DFT results

Compound, Symmetry, System, Functional, Result
Pd6CuAl2 (0 0 1), "Fmmm, no. 69", 6.1 Å thick film, GGA-PBEsol, E_surf 1.8 J m⁻²
Cs2RuCl6, Fm-3m, "(110) surface, 7.2 Å film", HSE06, electron affinity (EA) 5.1 eV